formula, space group, functional, lowest optical-branch frequency at the BZ center (negative for an imaginary mode) [1/cm]
LaNaTi2O6, P4/mmm, GGA-PBE, -76.60